DFT results

According to PBEsol, tin at the lead position (SnPb) in a sheet of I2Pb (1 in 12) has an electron affinity (EA) of 3.9 eV.

According to r2SCAN, the (100) surface of In3ScZr2 [Cmmm] (13.2 Å film) has a density of electronic states g(E) within roughly 0.2 eV on either side of the Fermi level of 0.844 states/eV per atom.

At the HSE06 level, the (100) surface of GaSrZn [Imm2] (6.9 Å film) shows a theoretical electronic band gap of 0.0 eV.

At the LDA level, AgPS4 [P-1] shows a theoretical largest Eg near the Fermi energy of 0.406 eV and a theoretical energy separation between the highest filled and lowest empty states of 0.406 eV.

According to r2SCAN+SOC, the (110) surface of GaIrRhZn [F-43m] (4.2 Å film) has a density of electronic states g(E) within roughly 0.2 eV on either side of the Fermi level of 0.874 states/eV per atom.

At the HSE06 level, the (100) surface of In3Al2P2As3 [Imm2] (8.2 Å film) shows an electron affinity (EA) of 3.8 eV.

At the PBEsol level, Fe6Co3Ni3Pt2 [Amm2] shows a ΔHf of 0.0 eV atom⁻¹.

According to r2SCAN, a neutral calcium-on-lanthanum antisite (CaLa) in AlCa2LaN [P4/mmm] (30-atom cell, from the pure elements) has an E_f of 0.6 eV.

According to r2SCAN+rVV10, chromium at the silicon position (CrSi) in S2Si [P2_1/c] (1 in 12) (remark: doubtful: it includes the strain energy of another functional's geometry) has an energy of substitution of 1.0 eV.

According to r2SCAN, AuCaNSr [Cmcm] has an a of 3.704 angstrom, a unit cell dimension b of 18.95 angstrom, a length of lattice vector c of 4.941 angstrom, a density of 6.487 g/cm3, a mean NN distance of 2.587 angstrom and a minimum nearest-neighbour distance of 2.426 angstrom.

At the r2SCAN+rVV10 level, a neutral nickel vacancy (VNi) (site 1 of 4) in Fe2Ni9Ta [P4/mmm] (48-atom cell, from the pure elements) shows an E_f of 1.8 eV.

According to PBEsol, lead at the indium position (PbIn) (site 1 of 2) in Au12CuIn3 [P4/mmm] (1 in 6) has an energy of substitution of 0.9 eV.